- wurtzite AlN (space group P63mc), Ir on Al's site, charge 0, spin 1, about C3v symmetry, nucleus: N with 3 Al at 1.90 Å and 1 Ir at 2.06 Å, 2.06 Å from the atom with the most spin: r2SCAN on HSE06 geometries ¹⁴N nuclear quadrupole coupling constant 3.20 MHz, spin-up minus spin-down electron count in the atom's Voronoi cell 0.035 electrons
- wurtzite GaN (space group P63mc), Ag on Ga's site, charge -1, spin 1/2, about C3v symmetry, nucleus: N with 3 Ga at 1.92 to 1.93 Å and 1 Ag at 2.14 Å, with the most spin: r2SCAN on HSE06 geometries ¹⁴N nuclear quadrupole coupling constant 1.84 MHz, spin-up minus spin-down electron count in the atom's Voronoi cell 0.372 electrons
- beta-Si3N4 (space group P63/m), Cd on Si's site, charge 0, spin 1, about Cs symmetry, nucleus: N with 3 Si at 1.74 to 1.77 Å, 2.86 Å from the atom with the most spin, mean of 2 alike: r2SCAN on HSE06 geometries ¹⁴N nuclear quadrupole coupling constant -1.61 MHz, spin-up minus spin-down electron count in the atom's Voronoi cell 0.072 electrons